Simulation summary

An O atom (neighbours Ga at 1.83 Å (which has 4 O), Zn at 1.98 Å (4 O), In at 2.09 Å (5 O)) in low-density a-InGaZnO4 (ρ = 4.75 g/cm³) (no defects, quench #7) was studied in DFT (r2SCAN) (remark: not checked against measurements; a learned potential made the glass), where its initial-state O 1s core-level binding energy shift relative to the O average in the defect-free film equals -0.03 eV. Within DFT (r2SCAN), an O atom (bonded to 3 In; 3.00 Å from the defect) (the lower in shift of 2 such) at an O vacancy (charge 0; the missing O was bonded to 3 In and 1 Zn; nearest metals Zn at 1.6 Å, In at 2.0 Å, In at 2.2 Å, In at 2.4 Å and In at 3.6 Å) in amorphous In-Ga-Zn-O (In:Ga:Zn = 5:1:3) (remark: not checked against measurements; a learned potential made the glass; it may ionize in a larger cell; with the core hole its sign may differ) is found to have an initial-state O 1s core-level binding energy shift relative to the O average in the defect-free film of -0.88 eV and an O 1s BE shift (initial state only, same atom, defective minus pristine) of 0.01 eV. An O atom (bonded to 2 In and 2 Zn; 2.91 Å from the defect) at interstitial H (charge -1; as a hydroxyl; nearest metals Zn at 2.3 Å, Zn at 2.3 Å, Ga at 2.5 Å, Ga at 2.8 Å and In at 3.0 Å) in amorphous In-Ga-Zn oxide (In:Ga:Zn = 1:1:2) was studied in DFT (r2SCAN) (remark: not checked against measurements; a learned potential made the glass; metals trap two of the electrons, and in HSE06 such forms are almost never as stable as charge +1; without the cell's charged background, about 0.2 eV higher per unit of positive charge; with the core hole its sign may differ), where its initial-state O 1s core-level binding energy shift relative to the O average in the defect-free film equals 0.20 eV and its O 1s BE shift (initial state only, same atom, defective minus pristine) equals 0.00 eV. An O atom (bonded to 4 Zn; 3.18 Å from the defect) at an O vacancy holding two H (charge +2; as one H on metal and a hydroxyl; the missing O was bonded to 2 In and 2 Zn; nearest metals Zn at 1.9 Å, In at 2.0 Å, In at 2.3 Å, Zn at 3.0 Å and Zn at 3.5 Å) in amorphous indium-zinc oxide (1:2 In:Zn) was studied in DFT (r2SCAN) (remark: not checked against measurements; a learned potential made the glass; without the cell's charged background, about 0.2 eV higher per unit of positive charge; with the core hole its sign may differ), where its initial-state O 1s core-level binding energy shift relative to the O average in the defect-free film equals 0.62 eV and its O 1s BE shift (initial state only, same atom, defective minus pristine) equals 0.23 eV.